Compound & Symmetry & Case & Functional & Remark & Result \\
\hline
PdAuCu3 & C2/c & +1.5% shear strain between [010] and [100] & r2SCAN & - & mean nearest-neighbour (NN) spacing 2.591 Å; shortest Cu–X distance (X in the first shell) 2.537 Å; distance from Cu to its farthest first-shell neighbor 2.819 Å \\
CsCl-type AgSc & - & +1% (001) biaxial strain, out-of-plane dimension fixed & PBEsol & - & mean nearest-neighbour (NN) spacing 2.949 Å; shortest Ag–X distance (X in the first shell) 2.949 Å; distance from Ag to its farthest first-shell neighbor 2.949 Å \\
La3TaS7 & Cmcm & +3% biaxial strain in the (001) plane, other dimensions held & HSE06 & - & mean nearest-neighbour (NN) spacing 2.621 Å; shortest S–X distance (X in the first shell) 2.423 Å; distance from S to its farthest first-shell neighbor 2.938 Å \\
MnFeSe$_{2}$ & P$\bar{4}$m2 & +3% [001] uniaxial strain, lateral dimensions fixed & r2SCAN+D3(BJ) & - & mean nearest-neighbour (NN) spacing 2.402 Å; shortest Mn–X distance (X in the first shell) 2.402 Å; distance from Mn to its farthest first-shell neighbor 2.511 Å \\
TiSi$_{2}$O$_{6}$ & C2 & [001]–[010] shear strain: +3.6% & r2SCAN & - & mean nearest-neighbour (NN) spacing 1.640 Å; shortest Si–X distance (X in the first shell) 1.616 Å; distance from Si to its farthest first-shell neighbor 1.625 Å \\
Pd$_{3}$Sn & Fm$\bar{3}$m & in the unit cell of Cu$_{3}$Sn & r2SCAN & - & mean nearest-neighbour (NN) spacing 2.636 Å; ⟨d$_{NN}$⟩ (Pd site, 8-fold coordination) 2.636 Å \\
Cu$_{2}$Ni$_{3}$Sn$_{2}$ & C2/m & +1.5% (001) biaxial strain, out-of-plane dimension fixed & r2SCAN & - & mean nearest-neighbour (NN) spacing 2.453 Å; shortest Sn–X distance (X in the first shell) 2.524 Å; distance from Sn to its farthest first-shell neighbor 2.610 Å \\
orthorhombic WSnO$_{4}$ & - & [010]–[001] shear strain: +3.6% & HSE06 & - & mean nearest-neighbour (NN) spacing 1.888 Å; shortest W–X distance (X in the first shell) 1.794 Å; distance from W to its farthest first-shell neighbor 2.150 Å \\
Ba$_{3}$Au$_{4}$In$_{2}$ & C2/m & -2.4% [010] uniaxial strain, lateral dimensions fixed & r2SCAN & - & mean nearest-neighbour (NN) spacing 2.993 Å; shortest Ba–X distance (X in the first shell) 3.302 Å; distance from Ba to its farthest first-shell neighbor 4.039 Å \\
HfIrNiSi2 & Cccm & on the lattice of HfCoNiSi2 & r2SCAN & - & mean nearest-neighbour (NN) spacing 2.340 Å; ⟨d$_{NN}$⟩ (Ir site, 4-fold coordination) 2.316 Å \\
VPd$_{6}$Au$_{2}$ & C2/m & [001]–[010] shear strain: +4.5% & r2SCAN & - & mean nearest-neighbour (NN) spacing 2.733 Å; shortest V–X distance (X in the first shell) 2.716 Å; distance from V to its farthest first-shell neighbor 2.843 Å \\
HfZr$_{2}$S$_{2}$Te$_{4}$ & Cm & +2.4% (001) biaxial strain, out-of-plane dimension fixed & r2SCAN+D3(BJ) & - & mean nearest-neighbour (NN) spacing 2.709 Å; shortest Zr–X distance (X in the first shell) 2.552 Å; distance from Zr to its farthest first-shell neighbor 2.935 Å \\
Rb$_{2}$K$_{2}$MgP$_{2}$ & R$\bar{3}$m & in the unit cell of Rb$_{2}$K$_{2}$CdP$_{2}$ & PBEsol & - & mean nearest-neighbour (NN) spacing 2.909 Å; ⟨d$_{NN}$⟩ (Mg site, 2-fold coordination) 2.385 Å \\
SrCoPdO$_{6}$ & P312 & in the unit cell of SrRhPdO$_{6}$ & r2SCAN & - & mean nearest-neighbour (NN) spacing 1.949 Å; ⟨d$_{NN}$⟩ (Co site, 6-fold coordination) 1.854 Å \\
Lu4SeS3 & Cmmm & on the lattice of Sc4SeS3 & r2SCAN & - & mean nearest-neighbour (NN) spacing 2.596 Å; ⟨d$_{NN}$⟩ (Lu site, 6-fold coordination) 2.644 Å \\
WO3 & P-421m & +4.5% shear strain between [110] and [001] & r2SCAN & - & mean nearest-neighbour (NN) spacing 1.798 Å; shortest O–X distance (X in the first shell) 1.774 Å; distance from O to its farthest first-shell neighbor 2.017 Å \\
In$_{3}$BAs$_{4}$ & Amm2 & in the unit cell of In$_{3}$BP$_{4}$ & r2SCAN & - & mean nearest-neighbour (NN) spacing 2.293 Å; avg. 1NN shell distance (As site) 2.318 Å \\
GaAl$_{3}$SbAs$_{3}$ & P3m1 & +2.4% (0001) biaxial strain, out-of-plane dimension fixed & HSE06 & - & mean nearest-neighbour (NN) spacing 2.512 Å; shortest As–X distance (X in the first shell) 2.486 Å; distance from As to its farthest first-shell neighbor 2.544 Å \\
Ga4TeS3 & Pm & +1.12% shear strain between [100] and [010] & HSE06+D3 & - & mean nearest-neighbour (NN) spacing 2.376 Å; shortest Te–X distance (X in the first shell) 2.592 Å; distance from Te to its farthest first-shell neighbor 2.611 Å \\
Ca$_{2}$Ag$_{8}$BiSb & P$\bar{4}$m2 & [100]–[001] shear strain: +4.5% & r2SCAN & - & mean nearest-neighbour (NN) spacing 2.933 Å; shortest Bi–X distance (X in the first shell) 3.261 Å; distance from Bi to its farthest first-shell neighbor 3.551 Å \\
ZrIrNiSn & R3m & +2.4% [11$\bar{2}$0] uniaxial strain, lateral dimensions fixed & PBEsol & - & mean nearest-neighbour (NN) spacing 2.710 Å; distance from Zr to its farthest first-shell neighbor 3.235 Å \\
Pt$_{7}$In$_{3}$ & C2/m & +1.6% [010] uniaxial strain, lateral dimensions fixed & r2SCAN & - & mean nearest-neighbour (NN) spacing 2.805 Å; shortest In–X distance (X in the first shell) 2.761 Å; distance from In to its farthest first-shell neighbor 3.153 Å \\
Nb$_{2}$MoTe$_{6}$ & C2/m & +1% (100) biaxial strain, out-of-plane dimension fixed & r2SCAN+D3(BJ) & - & mean nearest-neighbour (NN) spacing 2.727 Å; shortest Nb–X distance (X in the first shell) 2.649 Å; distance from Nb to its farthest first-shell neighbor 3.250 Å \\
Sc$_{2}$GaF$_{9}$ & P$\bar{3}$m1 & -3.6% [0001] uniaxial strain, lateral dimensions fixed & HSE06 & - & mean nearest-neighbour (NN) spacing 1.922 Å; shortest Sc–X distance (X in the first shell) 1.988 Å; distance from Sc to its farthest first-shell neighbor 2.000 Å \\
ZrFeOs$_{2}$B$_{2}$ & Cmmm & up-up-down spin configuration & PBEsol & - & mean nearest-neighbour (NN) spacing 2.243 Å \\
FeNbGe$_{2}$ & Pmmn & ↑↑↓↓ & PBEsol & - & mean nearest-neighbour (NN) spacing 2.541 Å \\
Zn4As3P5 & P1 & on the lattice of Cd4As3P5 & HSE06 & - & mean nearest-neighbour (NN) spacing 2.376 Å; ⟨d$_{NN}$⟩ (Zn site, 4-fold coordination) 2.585 Å \\
VCo & Pm-3m & +3% uniaxial strain along [111], other dimensions held & PBEsol & - & mean nearest-neighbour (NN) spacing 2.482 Å; shortest V–X distance (X in the first shell) 2.482 Å; distance from V to its farthest first-shell neighbor 2.548 Å \\
AgGaCl$_{3}$Br & P1 & - & PBEsol & doubtful & mean nearest-neighbour (NN) spacing 2.277 Å \\
YbSe & Pm-3m & on the lattice of PuSe & PBEsol & - & mean nearest-neighbour (NN) spacing 3.045 Å; ⟨d$_{NN}$⟩ (Yb site, 8-fold coordination) 3.045 Å \\
CoIr$_{2}$In$_{3}$ & P$\bar{3}$m1 & in the unit cell of CoNi$_{2}$In$_{3}$ & PBEsol & - & mean nearest-neighbour (NN) spacing 2.653 Å; ⟨d$_{NN}$⟩ (Ir site, 14-fold coordination) 2.861 Å \\
HfZrTiRuN$_{4}$ & P2/m & +4.5% (001) biaxial strain, out-of-plane dimension fixed & r2SCAN & - & mean nearest-neighbour (NN) spacing 2.258 Å; shortest Ru–X distance (X in the first shell) 2.279 Å; distance from Ru to its farthest first-shell neighbor 2.296 Å \\